compound, symmetry, case, functional, remark, result
SnGe3, P-3m1, +0.8% biaxial strain in the (0001) plane, GFN1-xTB (tight binding), -, strain-induced change in total energy 1.192 meV per atom; average in-plane stress (tensile positive) 0.874 GPa
Si3CGe2, #8, ε_biax = +2% in the (010) plane, PET-OMat-S (machine-learned potential), -, strain-induced change in total energy 8.673 meV per atom; average in-plane stress (tensile positive) 3.902 GPa
TiHfSr2O6, #38, "+2% biaxial strain parallel to (001), zero out-of-plane strain", GGA-PBEsol, -, strain-induced change in total energy 11.50 meV per atom; average in-plane stress (tensile positive) 7.132 GPa
half-Heusler titanium cobalt antimonide, -, ε_biax = -3% in the (111) plane, LAK, -, strain-induced change in total energy 27.93 meV per atom; average in-plane stress (tensile positive) -8.848 GPa
Ga2In2AsSb3, #8, "+1.5% biaxial strain parallel to (001), zero out-of-plane strain", GGA-PBEsol, -, strain-induced change in total energy 4.661 meV per atom; average in-plane stress (tensile positive) 1.610 GPa
Nb2TaC3, #71, ε_biax = +2% in the (001) plane, PET-OMAD-S (machine-learned potential), -, strain-induced change in total energy 13.41 meV per atom; average in-plane stress (tensile positive) 9.344 GPa
PbAu2, #227, ε_biax = +2% in the (001) plane, r²SCAN, doubtful, strain-induced change in total energy 4.285 meV per atom
half-Heusler yttrium palladium bismuthide, #216, +1% [110] uniaxial strain, GGA-PBE, -, strain-induced change in total energy 0.600 meV per atom; axial stress under uniaxial loading (tensile positive) 0.972 GPa
Pb2CuZr, #129, "+3.6% biaxial strain parallel to (001), zero out-of-plane strain", GGA-PBEsol, doubtful, strain-induced change in total energy 30.47 meV per atom
zirconium titanate, #65, "[100], [001] shear strain component = +2.25%", rigid-ion Morse (force field), -, strain-induced change in total energy 3.739 meV per atom; τ 4.596 GPa
Sn2Au3Ni3, #166, "+1.5% biaxial strain parallel to (11-20), zero out-of-plane strain", PET-OMat-S (machine-learned potential), -, strain-induced change in total energy 5.162 meV per atom; average in-plane stress (tensile positive) 3.206 GPa
FeNi, #12, "+1.5% biaxial strain parallel to (001), zero out-of-plane strain", GGA-PBEsol, doubtful, strain-induced change in total energy 6.746 meV per atom
Ti2PdZn, P4/mmm, +1% biaxial strain in the (001) plane, MACE-MPA-0 (machine-learned potential), -, strain-induced change in total energy 1.055 meV per atom; average in-plane stress (tensile positive) 1.073 GPa
InAl5N5Sb, P3m1, -1% biaxial strain in the (0001) plane, MACE-MPA-0 (machine-learned potential), -, strain-induced change in total energy 1.990 meV per atom; average in-plane stress (tensile positive) -2.401 GPa
AgCuAl, P3m1, -2.4% uniaxial strain along [0001], GGA-PBEsol, doubtful, strain-induced change in total energy 4.289 meV per atom
Cd3SeTe2, #8, +1% [001] uniaxial strain, GGA-PBEsol, -, strain-induced change in total energy 0.199 meV per atom; axial stress under uniaxial loading (tensile positive) 0.242 GPa
La4Y2O9, C2/m, -0.8% biaxial strain in the (001) plane, LDA, -, strain-induced change in total energy 0.829 meV per atom; average in-plane stress (tensile positive) -1.099 GPa
NiFeB2, #31, "+2% biaxial strain parallel to (001), zero out-of-plane strain", LDA, -, strain-induced change in total energy 13.02 meV per atom; average in-plane stress (tensile positive) 13.26 GPa
fluorite-type titanium(II) hydride, -, "-2.25% biaxial strain parallel to (110), zero out-of-plane strain", PET-OMat-S (machine-learned potential), -, strain-induced change in total energy 5.569 meV per atom; average in-plane stress (tensile positive) -6.115 GPa
cubic barium metastannate, #221, ε_biax = +2.4% in the (110) plane, GGA-PBEsol, -, strain-induced change in total energy 14.31 meV per atom; average in-plane stress (tensile positive) 6.708 GPa
Zr3HfC2N2, #8, ε_biax = +1.5% in the (100) plane, PET-MAD-S 1.6 (machine-learned potential), -, strain-induced change in total energy 7.804 meV per atom; average in-plane stress (tensile positive) 6.601 GPa
α-LiGaO2, R-3m, -1.5% uniaxial strain along [0001], PET-OMat-S (machine-learned potential), -, strain-induced change in total energy 1.410 meV per atom; axial stress under uniaxial loading (tensile positive) -3.232 GPa
ReMoS3Se, -, "isolated sheet, both in-plane lattice constants changed by -1%", MACE-MPA-0 (machine-learned potential), -, strain-induced change in total energy 3.792 meV per atom; average in-plane stress (tensile positive) -2.009 N/m
ZrTa3AlC5, R3m, "-2.25% uniaxial strain along [0001], other dimensions held", LDA, doubtful, strain-induced change in total energy 9.528 meV per atom
Zn3Hg3S5Se, #156, "+2% biaxial strain parallel to (0001), zero out-of-plane strain", Stillinger-Weber (force field), -, strain-induced change in total energy 9.849 meV per atom; average in-plane stress (tensile positive) 3.384 GPa
Si8CGe7, Amm2, +2% uniaxial strain along [100], GFN1-xTB (tight binding), -, strain-induced change in total energy 2.829 meV per atom; axial stress under uniaxial loading (tensile positive) 2.084 GPa
Ti3CN2, #164, ε_biax = -0.8% in the (0001) plane, MACE-MPA-0 (machine-learned potential), -, strain-induced change in total energy 2.227 meV per atom; average in-plane stress (tensile positive) -4.633 GPa
Cd5SSe2Te2, R3m, -0.5% uniaxial strain along [0001], SevenNet-0 (machine-learned potential), -, strain-induced change in total energy 0.108 meV per atom; axial stress under uniaxial loading (tensile positive) -0.219 GPa
stishovite (silicon(IV) oxide), -, +4.5% [110] uniaxial strain, CHGNet 0.3.0 (machine-learned potential), -, strain-induced change in total energy 21.52 meV per atom; axial stress under uniaxial loading (tensile positive) 18.75 GPa
B2 MoW, #221, ε_biax = +0.75% in the (001) plane, EAM (force field), -, strain-induced change in total energy 2.969 meV per atom; average in-plane stress (tensile positive) 3.970 GPa
Cd2Zn2SeTe3, #160, ε_biax = -1.2% in the (0001) plane, GGA-PBE, -, strain-induced change in total energy 2.451 meV per atom; average in-plane stress (tensile positive) -0.970 GPa
Sn2Si2CGe3, #160, ε_biax = -1% in the (0001) plane, PET-MAD-S 1.6 (machine-learned potential), -, strain-induced change in total energy 2.014 meV per atom; average in-plane stress (tensile positive) -1.574 GPa